| compound | space group | case | theory | frequency of the lowest Γ-point optical mode (negative values denote imaginary frequencies) [cm^-1] |
|---|---|---|---|---|
| TiS₂ (titanium(IV) sulfide) | P3̄m1 | under biaxial strain of +3% in the (0001) plane, other dimensions fixed | DFT-LDA | 149.9 |
| hcp gold | - | biaxially strained by +0.5% in the (112̄0) plane | optB88-vdW | 35.11 |